CrMnK<sub>3</sub>O<sub>8</sub> [R3m]
functional: r2SCAN
shear modulus: 16.0 GPa
Young's modulus: 40.9 GPa
Poisson ratio: 0.28
density: 2.89 g/cm³
hydrostatic bulk modulus: 30.7 GPa
universal anisotropy index: 0.16

Ga<sub>2</sub>LiRbH<sub>8</sub> [R-3]
functional: HSE06
calculated least direct gap: 6.45 eV
calculated band gap with spin-orbit coupling: 6.19 eV

Zr2Pd9Au [P4/mmm]
functional: r2SCAN
elastic constant (C11): 242 GPa
elastic constant (C12): 144 GPa
elastic constant (C13): 145 GPa
elastic constant (C33): 239 GPa
elastic constant (C44): 88.4 GPa
elastic constant (C66): 94.6 GPa

SnAuY<sub>2</sub> [P2<sub>1</sub>/m]
functional: r2SCAN
reflectance (450 nm): 39 %
reflectance (550 nm): 47 %
reflectance (633 nm): 52 %
reflectance (650 nm): 52 %

Hf2Ni2AlBi [I-42d]
functional: r2SCAN+SOC
r2SCAN gap with the coupling: 0.49 eV

CuAgBa<sub>4</sub>O<sub>6</sub> [Cmcm]
functional: r2SCAN+U
electrons per atom (filled shells, Ag 4d): 9.6
band centre from the valence band top (filled shells, Ag 4d): -3.17 eV
electrons per atom (filled shells, Ba 5p): 5.9
band centre from the valence band top (filled shells, Ba 5p): -11.13 eV
electrons per atom (filled shells, Cu 3d): 9.1
band centre from the valence band top (filled shells, Cu 3d): -4.26 eV

NiMgCa<sub>2</sub>Ba [P4/mmm]
functional: r2SCAN
nearest neighbours (Mg–Ni): 2.67 Å
nearest neighbours (Ca–Ni): 2.76 Å
nearest neighbours (Ba–Ca): 3.84 Å

Sc<sub>4</sub>GeC<sub>2</sub>As [P-6m2]
functional: r2SCAN
shear modulus: 73.4 GPa
Young's modulus: 181 GPa
Poisson ratio: 0.23
density: 4.42 g/cm³
hydrostatic bulk modulus: 113 GPa
universal anisotropy index: 0.10

Mn<sub>2</sub>As<sub>3</sub> [C2/m]
functional: HSE06
calculated band gap: 0.0 eV

RhPdZn4 [C2/m]
functional: r2SCAN
energy of formation: -0.4 eV/atom

ZnPtCa [Cmcm]
functional: r2SCAN
plasma frequency: 4.76 eV
rms Fermi velocity: 6.82 ×10⁵ m/s
resistivity times mean free path: 16.6 ×10⁻¹⁶ Ω m²
lowest plasma frequency: 3.14 eV
highest plasma frequency: 6.22 eV
resistivity times mean free path along best axis: 11.3 ×10⁻¹⁶ Ω m²

tetragonal TaAgO<sub>3</sub>
functional: r2SCAN
shear modulus: 99.6 GPa
Young's modulus: 255 GPa
Poisson ratio: 0.28
density: 9.21 g/cm³
hydrostatic bulk modulus: 188 GPa
universal anisotropy index: 1.1
lab value: TaAgO3 (perovskite type): density 9.244 g/cm³ (X-ray cell volume)